Simulation summary

1. a-InGaZnO₄ at a low density of 5.53 g/cm³, O atom (bonded to 2 Ga and 1 Zn; 2.77 Å from the defect) at interstitial H (charge -1; as a hydroxyl; nearest metals Zn at 2.5 Å, Ga at 2.6 Å, In at 2.7 Å, Zn at 2.8 Å and Ga at 3.0 Å): DFT-r2SCAN (remark: such values missed their lab check; a learned potential made the glass; the structure isn't a minimum in HSE06; metals trap two of the electrons, and in HSE06 such forms are almost never as stable as charge +1; includes a lasting rearrangement of the glass) ¹⁷O QCC (C_Q) 5.05 MHz, electric-field-gradient (EFG) asymmetry η 0.69